compound  case  theory  remark  thermodynamically stable charge state across the entire band gap of Si [e]
interstitial H near the Si(111)/Si3N4 interface  2.4 Å into the Si from interface 2, bonded to 1 Si at charge +1, bonded to 1 Si at charge -1  HSE  one site in one model; shallow levels aren't counted  1
Si dangling bond (backed by two Si and one O) with added O near the interface of HfO2/SiO2 on Si(001)  0.5 Å into the Si from interface 4, the lower (001) face of Si against SiO2  HSE  one site in one model; shallow levels aren't counted; a lower structure may be missing; the passivant also bonds to other atoms; includes a wider rearrangement of the stack  -1
Hf on Si's site near the interface of HfO2 on Si(001)  2.7 Å into the Si from interface 2, the lower (001) face of Si against HfO2, at a site bonded to 4 Si  r²SCAN  one site in one model; shallow levels aren't counted  0.00
N on O's site near the interface of SiO2 on Si(001)  1.3 Å into the amorphous SiO2 from interface 2, at a site bonded to 2 Si  TASK  one site in one model; shallow levels aren't counted; includes a wider rearrangement of the stack  -1
Si2N2O on Si(001)  Si dangling bond (backed by three Si, a centre of the Pb family) with P in place of the Si near the interface, 0.9 Å into the Si from interface 1  r²SCAN  one site in one model; shallow levels aren't counted  0.00